r²SCAN predicts that Sr2Mg3ZnGe4 (P-4m2, no. 115) has a density of states at the Fermi energy of 0.19 per eV per atom.

r²SCAN gives La2Pt4Ga3As (P-4m2, no. 115) a density of states at the Fermi energy of 0.52 per eV per atom.

r²SCAN predicts that V12CrGe3 (Pmmm, no. 47) has a density of states at the Fermi energy of 0.87 per eV per atom.

r²SCAN predicts that Y2Rh12As7 (P-3, no. 147) has a density of states at the Fermi energy of 0.67 per eV per atom.

r²SCAN gives Y4C2TeS (P-6m2) a density of states at the Fermi energy of 0.13 per eV per atom.

r²SCAN gives AlCr2S4 (Fd-3m, no. 227) a density of states at the Fermi energy of 0.42 per eV per atom.

r²SCAN predicts that CaMgCu2 (R-3m, no. 166) has a density of states at the Fermi energy of 0.45 per eV per atom.

r²SCAN gives Y2Ni2Al (Cmmm, no. 65) a density of states at the Fermi energy of 0.53 per eV per atom.

r²SCAN predicts that Nb2RhPt6 (C2/m, no. 12) has a density of states at the Fermi energy of 0.51 per eV per atom.

r²SCAN predicts that PdGa2Al (Cmcm, no. 63) has a density of states at the Fermi energy of 0.22 per eV per atom.

r²SCAN predicts that Zr4AuC2S (P-6m2, no. 187) has a density of states at the Fermi energy of 0.46 per eV per atom.

r²SCAN predicts that Ba2AgSi3 (Fmmm, no. 69) has a density of states at the Fermi energy of 0.17 per eV per atom.